Crystal & System & Method & Remark & Excess energy over the rutile-type (P42/mnm) bulk crystal [meV per cation] \\
\hline
unsupported ultrathin film of rutile-phase TiO$_2$ (P42/mnm) consisting of 5 cation planes parallel to (101) & pristine surface & r2SCAN on r2SCAN+rVV10 geometries & not checked against measurements; these methods wrongly put other TiO2 phases below rutile & 401.6 \\